Q: What does PBEsol give for a substitutional bromine impurity at the selenium site in chalcopyrite CuAlSe₂ (on 1 of 16 sublattice sites)?
A: The substitution energy is 1.6 eV.

Task: estimate the r2SCAN+SOC result for a substitutional titanium impurity at the niobium site (site 2 of 2) in alpha-Nb₂C (Pnma) (on 1 of 16 sublattice sites).
Answer: density of states within about 0.4 eV of the Fermi level 0.469 states/eV per atom